First-principles data

| formula | symmetry | method | result |
|---|---|---|---|
| Zr5Zn4In | P4/mmm, #123 | r²SCAN | shear modulus 41.9 GPa; modulus of elasticity in tension 112 GPa; negative ratio of transverse to axial strain 0.33; crystal density 7.24 g cm⁻³; hydrostatic bulk modulus 110 GPa; universal anisotropic index 2.8 |
| MnCr3(PO4)6 | P1 | r2SCAN+U | Vzz at the Mn nucleus 0.34 ×10²¹ V/m²; Mn quadrupolar asymmetry parameter ηQ 0.29; Mn quadrupolar coupling magnitude 2.69 MHz; highest zero-field quadrupole resonance frequency of the Mn nuclei 0.795 MHz |
| YCo4Ga | P6/mmm, #191 | r²SCAN | number of electrons in occupied 4p states per Ga atom 2.7; mean energy of the filled gallium 4p states measured from the Fermi level -3.31 eV |
| Sr4GaP4 | P42/nmc, #137 | r2SCAN+rVV10 | real part of the dielectric function at 633 nm 7.3; imaginary dielectric function ε2(633 nm) 2.3 |
| Sc3Mn3Al7Si5 | P63/mmc, #194 | r²SCAN | imaginary part of the interband dielectric function at 0.5 eV 32; imaginary part of the interband dielectric function at 0.75 eV 38; imaginary part of the interband dielectric function at 1 eV 47; imaginary part of the interband dielectric function at 1.25 eV 37; imaginary part of the interband dielectric function at 1.5 eV 29; imaginary part of the interband dielectric function at 2 eV 24 |
| UFe2Ni | P4/mmm, #123 | r²SCAN | real part of the dielectric function at 633 nm 2.3; imaginary dielectric function ε2(633 nm) 31 |
| CeY3S6 | P21/m, #11 | r2SCAN shifted to the HSE06 gap | principal refractive index at 589 nm (42° from a) 2.46; principal refractive index at 589 nm (48° from a) 2.47; refractive index at 589 nm in a direction 45° from the b axis 2.49 |
| C6H3N2SBr | P-1, #2 | r2SCAN+rVV10 | first-order pressure coefficient of the electronic gap -94.7 meV/GPa; calculated dE_g/d ln V 1.13 eV; calculated direct band gap deformation potential ∂Eg,dir/∂ln V 1.01 eV; hydrostatic bulk modulus 11.9 GPa |